Q: What does PBEsol ΔSCF on r2SCAN+rVV10 geometries give for an S atom (bonded to 4 F, and to 2 Ru of the surface) of intact adsorbed SF4 on Ru(0001), with a quarter layer of O in hcp hollows (2×2) (coverage 0.99 per nm²) (remark: not checked against measurements; at best metastable, as a reacted form is lower; a bond of the surface opens)?
A: The shift in S 2p3/2 core ionisation energy (binding energy plus adsorbate-free surface work function) relative to sulfur attached to 4 F in SF4 gas is -5.19 eV.